Computed values

With r2SCAN, we obtain for Li2Ga2GeS6 (Fdd2) a 4s-projected electron count per Ga site in the occupied bands of 0.9, a centre of gravity of the occupied Ga 4s states with respect to the top of the valence band of -7.24 eV, a 4p-projected electron count per Ga site in the occupied bands of 1.7, a 4s-projected electron count per Ge site in the occupied bands of 1.2, a centre of gravity of the occupied Ge 4s states with respect to the top of the valence band of -9.66 eV and a 4p-projected electron count per Ge site in the occupied bands of 2.1.
Calculations on intermetallic Ta₂Pd₉Zn (P4/mmm) with r2SCAN yield a 5d-projected electron count per Ta site in the occupied bands of 3.7, a tantalum 5d band centre (filled states only, Fermi level at zero) of -4.08 eV, a 4d-projected electron count per Pd site in the occupied bands of 9.3, a palladium 4d band centre (filled states only, Fermi level at zero) of -3.87 eV, a 3d-projected electron count per Zn site in the occupied bands of 10 and a zinc 3d band centre (filled states only, Fermi level at zero) of -7.49 eV.
Calculations on the sodium neptunium palladium phosphide NaNpPd₂P₂ (P-3m1) with r2SCAN yield a 6d-projected electron count per Np site in the occupied bands of 2.3, a 5f-projected electron count per Np site in the occupied bands of 4.1, a neptunium 5f band centre (filled states only, Fermi level at zero) of -0.59 eV, a 4d-projected electron count per Pd site in the occupied bands of 9.3, a palladium 4d band centre (filled states only, Fermi level at zero) of -3.30 eV and a 3p-projected electron count per P site in the occupied bands of 3.8.
With r2SCAN, we obtain for RbGaAs2O7 (P-1) a 4p-projected electron count per Rb site in the occupied bands of 6.0, a centre of gravity of the occupied Rb 4p states with respect to the top of the valence band of -8.15 eV, a 4s-projected electron count per Ga site in the occupied bands of 0.5, a centre of gravity of the occupied Ga 4s states with respect to the top of the valence band of -6.57 eV, a 4p-projected electron count per Ga site in the occupied bands of 0.8 and a centre of gravity of the occupied Ga 4p states with respect to the top of the valence band of -4.40 eV.